Calculated properties

grain-boundary diffusion of Mo along the (10-11)[1-210] symmetric tilt boundary of hcp Ru by RPBE (remark: the same calculation in r2SCAN missed its lab check) → energy of the substitutional Mo above the most stable state of Mo there 0.00 eV, energy of the pair of substitutional Mo and a vacancy on Ru sites above the most stable state of Mo there 1.89 eV